DFT (PBEsol) gives Sc2Mg (No. 139) a ρ of 2.71 g/cm3 and a D(EF) of 1.18 per eV per atom.

HSE06 hybrid DFT gives CdSb2O6 (No. 162) a cell volume per atom of 12.9 Å³/atom.